DFT results

At the MACE-MPA-0 (machine-learned potential) level, LaY3O6 in R32 (R3 order with 38% unlike pairs) shows a relative energy taking the R3 atomic ordering with 50% unlike-species pairs as zero of 4.106 meV atom⁻¹.